Computed values

formula	space group	system	method	surface energy [J/m2]
RuTa3	P4/mmm, tetragonal	(102) slab	DFT-r2SCAN	2.74